Computed values

## LaRuGe (space group P4/nmm, #129), (100) surface, 17.2 Å thick film
PET-OMat-S (machine-learned potential) results
surface energy σ: 1.05 J/m²

## SrLa₄Te₅ (space group I4/mmm, #139), (100) surface, 6.8 Å thick film
AM05 results
vacuum work function: 2.52 eV